DFT results

## the reaction PF* → F* + P* on Si-terminated MnP-type RhSi(011) (axes b < a < c)
harmonic transition-state theory on RPBE//rev-vdW-DF2 results
log10 of the forward rate constant in s⁻¹ at 200 °C: 7.5
log10 of the forward rate constant in s⁻¹ at 300 °C: 8.4
log10 of the forward rate constant in s⁻¹ at 400 °C: 9.0
log10 of the backward rate constant in site⁻¹ s⁻¹ at 300 °C and unit coverages: -2.5

## scission of surface-bound Rh(CH3)(CO)2 into surface-bound Rh(CO)2 and CH3 on Rh(211)
r²SCAN+rVV10//rev-vdW-DF2 results
remark: the same calculation in rev-vdW-DF2 missed its lab check; the slab's lower magnetic state isn't used
activation energy (Ea) relative to the adsorbed reactant state: 0.04 eV

## Hf(MeCp)2Me(OMe) adsorbed on Ru(0001), with a quarter layer of O in hcp hollows (2×2), adsorbed as the whole molecule, 0.57 per square nanometre
r²SCAN+rVV10 results
remark: at best metastable, as a reacted form is lower in r2SCAN+rVV10
deformation energy of the substrate: 0.36 eV
adsorbate deformation energy: 1.70 eV
adsorbate-slab interaction energy, excluding deformation energies: -4.05 eV
nonlocal correlation contribution to the adsorption energy (dispersion): -1.39 eV

## Al2O3(0001) (α phase, clean surface), surface O atom (bonded to 3 Al, and to Ga of the adsorbate; level with the adsorbate-free surface's top heavy atom) beside intact adsorbed GaMe3, 0.73 nm⁻² coverage
r²SCAN ΔSCF on r²SCAN+rVV10 geometries results
remark: its lab check passed, but had no case like this; at best metastable, as a reacted form is lower
BE(O 1s) relative to E_vac of the surface prior to adsorption (single-line experimental calibration): 536.04 eV
O 1s binding energy shift relative to the substrate peak: 0.70 eV
O 1s CLS in the initial-state approximation, relative to the substrate peak: 0.71 eV
final-state contribution to the O 1s core-level shift relative to the substrate peak: -0.01 eV

## an extra Y atom in amorphous SiO2, charge 0, mean over cells' lowest sites
DD-PBE0 on r²SCAN geometries results
remark: not checked against measurements; a learned potential made the glass
dissolution energy with respect to a free Y atom: -3.46 eV

## Sr and Ti co-doped wurtzite GaN (4.17% and 4.17% of cation sites, respectively), fully relaxed, single Ga44Sr2Ti2N48 SQS
r²SCAN+rVV10 results
remark: not checked against measurements
static dielectric constant in the c-plane, strain-clamped: 10.22
low-frequency dielectric constant for E ∥ c, clamped cell: 11.50

## wurtzite beryllium monoxide, H_O center, net charge -1, off-centre H in the optimised geometry, akin to an interstitial with an adjacent vacancy
HSE results
interatomic distance from H to each of its 2 nearest Be among the neighbours of H and of its original site: 1.37 Å
k_stretch(H–Be) for the 2 nearest Be neighbouring H or its starting site: 7.7 eV/Å²
d(H–Be) for the 3rd closest Be neighboring H or its starting site: 1.59 Å
longitudinal spring constant between hydrogen and its 3rd nearest beryllium atom among the neighbors of its relaxed and initial positions: -0.2 eV/Å²
interatomic distance from H to each of its 2 nearest O among the neighbours of H and of its original site: 2.01 Å
k_stretch(H–O) for the 2 nearest O neighbouring H or its starting site: 4.6 eV/Å²

## hafnium(IV) oxide (HfO2) [P2_1/c], baddeleyite, a < b < c, β = 100°, uniaxial tensile stress along [010]
r²SCAN results
deformation energy ΔE at 10.9% strain in tension: 116.6 meV per atom
deformation energy ΔE at 11.2% strain in tension: 123.4 meV per atom
deformation energy ΔE at 11.6% strain in tension: 129.2 meV per atom

## Al(C2H5)2Cl(a) → Al(C2H5)Cl(a) + C2H5(a), Al3Sc(111), Al/Sc termination
harmonic transition-state theory on RPBE//rev-vdW-DF2 results
log10 of the forward rate constant in s⁻¹ at 200 °C: 5.8
log10 of the forward rate constant in s⁻¹ at 300 °C: 7.0
log10 of the forward rate constant in s⁻¹ at 400 °C: 7.8
log10 of the backward rate constant in site⁻¹ s⁻¹ at 300 °C and unit coverages: 6.7
log10 of the reactive sticking probability at 300 °C: -6.6

## thermal ALD of Mo on Mo(110) from MoOCl3, then HCHO, doses: 10 Pa for 2 s then 100 Pa for 10 s, with 5 s purges
a mean-field microkinetic model on optB88-vdW//rev-vdW-DF2 (worse than guessing on published processes) results
remark: this model missed its lab check; saturation is unsure, as dense layers rebuild the surface; no growth of Mo, with solid C favoured; that may be false, as this functional puts deposition too far uphill
net areal density of Mo atoms added per cycle at 200 °C: 0.00 atoms/nm²
net areal density of Mo atoms added per cycle at 300 °C: 0.00 atoms/nm²
net areal density of Mo atoms added per cycle at 400 °C: 0.0075 atoms/nm²

## lithium metatantalate (LiTaO3) [R3c], LiNbO3-type, uniaxial tension along [10-10], other stress components relaxed
r²SCAN results
volume change at 10% tensile strain: 7.3 %

## gas-phase dipolar dissociation e⁻ + Ni(CO)3(PH3) → Ni(CO)3⁻ + PH3⁺ + e⁻
PBE0-D3(BJ)//ωB97X-D3(BJ) results
remark: not checked against measurements
thermochemical onset at 0 K: 9.49 eV

## magnesium monoxide (MgO) [Fm-3m], Pd_Mg center, most stable geometry for each charge state
DD-r²SCAN results
remark: not checked against measurements
trace of the relaxation volume tensor for q = +1, EF at the VBM: 3.3 Å^3
relaxation volume for q = +1, EF at the CBM: 13.7 Å^3

## N-for-O substitution in amorphous In-Zn oxide with 1 In to every 3 Zn, O site, original bond lengths 2.02 Å (Zn) and 2.11, 2.11, 2.45 Å (In)
HSE results
remark: a learned potential made the glass; not checked against measurements, and a related check on crystals missed; a single hole may be bound too weakly; one site in one model
effective correlation energy U: 0.22 eV

## amorphous Si3N4 with 4.3 NH2 and 4.3 NH per 100 Å² of surface, reaction [C2H3O2]* + Ru(EtCp)2 → EtCp* + [C2H3O2]Ru(EtCp) (Ru(EtCp)2 = bis(ethylcyclopentadienyl)ruthenium) at a full inhibitor layer of acetic acid (bound by AcOH + NH2* → C2H3O2* + NH3; 4.3 per nm²), supercell area 1.16 nm², p_gas = 10 Pa
transition-state theory on r²SCAN+rVV10 results
remark: not checked against measurements; from a constrained structure, not a true saddle; its edge-sharing tetrahedra may be unusually reactive; one patch of a glass that a learned potential made; the slab has a lower form; with estimated vibrations
log10 A (s⁻¹), reaction from the adsorbed state, 250 °C: 12.9
log10(k/s⁻¹) from the adsorbed state at 250 °C: -43.7

## unsupported 6-cation-layer (001) slab cleaved from ferroelectric o-Hf0.5Zr0.5O2 (Pca21), polar c axis, alternating Hf/Zr planes, F⁻ and H⁺ added to the positive and negative faces respectively, 1 of each per 26 Å² surface cell
r²SCAN+rVV10 results
remark: not checked against measurements
projection of the mid-slab polar displacement onto its bulk direction, normalized by the bulk magnitude: 110 %
magnitude of the cation off-centring relative to the anions, parallel to the surface, at the centre of the film: 0.012 Å
polar displacement of cations relative to anions at the film center, toward the positive surface: 0.318 Å

## anatase cell of 8 TiO2 units with 1 of its titanium atoms replaced by silicon, 0% biaxially strained (001) film, P-42m structure, axes as in the parent anatase cell, a ≤ b, single-domain fixed-strain response at 0 K
r²SCAN+rVV10 with its own Born charges and ε∞ results
remark: this method missed its lab check
static k-value in the a direction: 41.1
total (electronic + ionic) dielectric constant along b: 41.1
static permittivity parallel to the c axis: 22.8

## CH3CCHC(CH2)O* → CH3CCHCCH2* + O* on Co/Si-terminated CoSi(100)
RPBE//rev-vdW-DF2 results
remark: not checked against measurements
reaction energy with each species adsorbed separately: -0.29 eV

## In2O3 (Ia-3) with Ti on 3.12% of the In sites (9.5×10²⁰ cm⁻³), periodic array of neutral dopants, site beside 6 O, at the undoped r2SCAN lattice, site symmetry 2, no spin-orbit coupling
HSE06 on r²SCAN geometries results
remark: not checked against measurements; another form is close in energy, and other methods may prefer it
mean energy of the lowest Ti d level in the conduction band (above the valence band edge): 4.74 eV
bottom of the lowest Ti d level in the conduction band (above the valence band edge): 4.63 eV
top of the lowest Ti d level in the conduction band (above the valence band edge): 4.96 eV
filling of the lowest Ti d level in the conduction band: 0.0 %
share on Ti of the lowest Ti d level in the conduction band: 67 %

## polar orthorhombic (Pca21) Hf0.5Zr0.5O2 with Sr on 6.25% of the cation sites and compensating vacancies on 3.12% of the O sites, no applied stress, one quasirandom Hf15Zr15Sr2O62 supercell, single-domain homogeneous reversal, Pbcm-mediated, O crossing from one side of the cation planes to the other
DFT-LDA results
remark: not checked against measurements
ferroelectric switching energy barrier: 130.6 meV per formula unit
energy offset of the reversed-polarization state from the starting state, without dopant migration: 0.4 meV per formula unit
half of the polarisation reversal 2P_s along the c-axis: 62.5 μC cm⁻²

## gas-phase silylation Sc(MeCp)3 + SiH4 → Sc(MeCp)2(SiH3) + MeCpH, MeCpH: 1-methylcyclopentadiene
ωB97M-V//ωB97X-D3(BJ) results
Eckart tunneling correction factor for the highest transition state at 100 °C: 2.2
Eckart tunneling correction factor for the highest transition state at 200 °C: 1.7
Eckart tunneling correction factor for the highest transition state at 300 °C: 1.4
Eckart tunneling correction factor for the highest transition state at 400 °C: 1.3

## am-InGaZnO4, O atom (bonded to 2 In and 2 Zn; 3.25 Å from the defect) at an O vacancy (charge 0; the missing O was bonded to 1 In, 1 Ga and 1 Zn; nearest metals Zn at 1.7 Å, Ga at 1.7 Å, In at 2.5 Å, Ga at 2.6 Å and In at 2.9 Å)
r²SCAN results
remark: such values missed their lab check; a learned potential made the glass; includes a lasting rearrangement of the glass
electric quadrupole coupling constant C_Q of the O-17 nucleus: 1.32 MHz
quadrupolar asymmetry: 0.82

## a-InZnO (In:Zn = 1:5), Zn atom (bonded to 4 O; 1.91 Å from the defect) at an O vacancy holding one H (charge +1; as H on metal; the missing O was bonded to 4 Zn; nearest metals Zn at 1.9 Å, Zn at 2.0 Å, Zn at 2.0 Å, Zn at 2.8 Å and Zn at 3.1 Å)
HSE06 on r²SCAN geometries results
remark: such values missed their lab check; a learned potential made the glass; the sign means little, as η is near 1
⁶⁷Zn quadrupolar coupling constant C_Q: 15.6 MHz

## quartz (silicon(IV) oxide) [P3_221], P_O center, most stable geometry for each charge state
HSE results
remark: the spin is unsure; not checked against measurements
trace of the relaxation volume tensor for q = +1, EF at the VBM: 21.3 Å^3
relaxation volume for q = +1, EF at the CBM: 38.1 Å^3